At the r2SCAN level, orthorhombic CsCuF₅ (space group Immm) (remark: without LO-TO splitting) shows an ω_max(Γ) of 659 cm-1.
At the r2SCAN level, SrB2HfO6 (space group R-3c) (remark: without LO-TO splitting) shows an ω_max(Γ) of 1256 cm-1.